Computed values

## NaTl$_{2}$VO$_{4}$ (space group Imm2)
r2SCAN, averaged at 300 K results
direction-averaged hole mass: 1.21 m_0

## Zr$_{3}$IrTe$_{3}$ (space group P6$_{3}$/m)
r2SCAN+rVV10 results
V/N: 29.6 Å3/atom